## Be<sub>2</sub>SnSiAs<sub>4</sub> [I-4, tetragonal], +1.6% biaxial strain in the (110) plane
HISS results
computed band gap: 1.55 eV

## Na<sub>2</sub>HgSiS<sub>4</sub> [I-42m, tetragonal]
MS1 results
computed band gap: 1.73 eV